{"compound": "tetragonal NiZn3", "space_group": "P4/mmm", "method": "r2SCAN", "ab-plane ρ × λ [10⁻¹⁶ Ω m²]": 8.480, "bulk resistivity × MFP, c direction [10⁻¹⁶ Ω m²]": 8.273}
{"compound": "tetragonal AgZr2", "space_group": "I4/mmm", "system": "-0.75% biaxial strain in the (001) plane", "method": "PBEsol", "ab-plane ρ × λ [10⁻¹⁶ Ω m²]": 14.19, "bulk resistivity × MFP, c direction [10⁻¹⁶ Ω m²]": 12.10, "strain energy [meV/atom]": 0.643, "mean in-plane stress σ_∥ (positive = tensile) [GPa]": -0.451}
{"compound": "tetragonal LiTi2", "space_group": "I4/mmm", "method": "PBEsol", "ab-plane ρ × λ [10⁻¹⁶ Ω m²]": 14.75, "bulk resistivity × MFP, c direction [10⁻¹⁶ Ω m²]": 13.99}
{"compound": "tetragonal Mo2Ta", "space_group": "I4/mmm", "system": "on the lattice of TaNi2", "method": "PBEsol", "ab-plane ρ × λ [10⁻¹⁶ Ω m²]": 5.114, "bulk resistivity × MFP, c direction [10⁻¹⁶ Ω m²]": 4.729}
{"compound": "cubic Ta", "space_group": "Im-3m", "system": "+3% biaxial strain in the (001) plane", "method": "PBEsol", "ab-plane ρ × λ [10⁻¹⁶ Ω m²]": 4.540, "bulk resistivity × MFP, c direction [10⁻¹⁶ Ω m²]": 3.810, "mean in-plane stress σ_∥ (positive = tensile) [GPa]": 5.944}
{"compound": "hexagonal AlRu", "space_group": "P-6m2", "system": "on the lattice of RuCu", "method": "PBEsol", "ab-plane ρ × λ [10⁻¹⁶ Ω m²]": 7.351, "bulk resistivity × MFP, c direction [10⁻¹⁶ Ω m²]": 3.992}
{"compound": "AlB2-type B2Ta", "method": "r2SCAN", "ab-plane ρ × λ [10⁻¹⁶ Ω m²]": 5.787, "bulk resistivity × MFP, c direction [10⁻¹⁶ Ω m²]": 5.657}
{"compound": "TaC2", "space_group": "P6/mmm", "system": "on the lattice of TaB2", "method": "PBEsol", "ab-plane ρ × λ [10⁻¹⁶ Ω m²]": 4.237, "bulk resistivity × MFP, c direction [10⁻¹⁶ Ω m²]": 4.567}